HISS run on near-interface V_Al, Si3N4 on the polar faces of Al0.25Ga0.75N, 3.2 Å into the Al0.25Ga0.75N from interface 1, the metal face, (0001), of Al0.25Ga0.75N against Si3N4, at a site bonded to 4 N (remark: one site in one model; a broken-symmetry spin state; the same calculation in HSE06 missed its lab check) finished: trap energy E_T − E_V for the +1/0 transition, with respect to the Al0.25Ga0.75N valence band = 1.45 eV
hybrid DFT (HSE06) run on near-interface V_N, SiO2 on the polar faces of Al0.25Ga0.75N, 3.9 Å into the Al0.25Ga0.75N from interface 1, the metal face, (0001), of Al0.25Ga0.75N against SiO2, at a site bonded to 2 Al + 2 Ga (remark: one site in one model; includes a wider rearrangement of the stack; this method missed its lab check) finished: trap energy E_T − E_V for the +1/0 transition, with respect to the Al0.25Ga0.75N valence band = 3.25 eV, distance below the Al0.25Ga0.75N CBM of the Fermi level at which charge states +1 and 0 have equal formation energy = 0.47 eV, ε(+1/0) − E_VBM, a-SiO2 = 4.17 eV, energy from the +1/0 transition level up to the amorphous SiO2 CBM = 3.30 eV, trap energy E_T − E_V for the 0/-1 transition, with respect to the Al0.25Ga0.75N valence band = 3.42 eV, distance below the Al0.25Ga0.75N CBM of the Fermi level at which charge states 0 and -1 have equal formation energy = 0.30 eV
TASK run on an O vacancy with added N near the interface of Al2O3 on Al0.25Ga0.75N(0001), 1.1 Å into the amorphous Al2O3 from interface 2, the N face, (000-1), of Al0.25Ga0.75N against Al2O3 (remark: one site in one model; the same calculation in HSE06 missed its lab check) finished: trap energy E_T − E_V for the +1/0 transition, with respect to the Al0.25Ga0.75N valence band = 0.12 eV, trap energy E_T − E_V for the 0/-1 transition, with respect to the Al0.25Ga0.75N valence band = 1.59 eV